MnH2I2 [C2/m, #12] by r²SCAN+U+rVV10 -> average manganese spin moment with its induced spin polarisation included 5 μB